First-principles data

compound	symmetry	system	method	result
zinc blende ZnSe	F-43m	interstitial Li atom	DD-RSH-CAM	nearest-neighbour distance dNN of Li (neighbour: Se), charge +1 2.43 Å
2H-tungsten diselenide	-	Li atom occupying a W lattice site	HSE06	nearest-neighbour distance dNN of Li (neighbour: Se), charge 0 2.55 Å; off-centre displacement of the Li atom at charge 0 0.10 Å; nearest-neighbour distance dNN of Li (neighbour: Se), charge -1 2.56 Å; off-centre displacement of the Li atom at charge -1 0.12 Å; nearest-neighbour distance dNN of Li (neighbour: Se), charge -2 2.55 Å; off-centre displacement of the Li atom at charge -2 0.07 Å